{"compound": "MnGe7O16", "space_group": "Cmmm, no. 65", "method": "HSE06", "formation energy [eV per atom]": -1.7}
{"compound": "Rh2B", "space_group": "P4_2/mnm, no. 136", "system": "(301) surface plane", "method": "r2SCAN", "remark": "perhaps lowered by a distortion", "surface energy [J/m²]": 1.9}